Computed values

* I4/mmm Ba2PbO4(001) on Pm-3m RbAu(110): r²SCAN+rVV10 work of separation 0.485 J/m², shortest distance across 2.69 Å, interface dipole -0.190 eV